Calculated properties

pre-reaction complex of the gas-phase protolysis BCl3 + CH3SH → BCl2SCH3 + HCl, singlet by ωB97X-D3(BJ) => distance between the H and Cl atoms that become bonded in the reaction 3.04 Å, Mayer bond index of the H-Cl bond that the reaction creates 0.00